When AlAs4Ga5P2 [C2/m] is calculated with PBEsol (remark: doubtful: the cell and its end members may not have kept one structure), the energy of mixing from Al3PAs2 and Ga3PAs2 in the Immm structure is 5.562 meV/atom.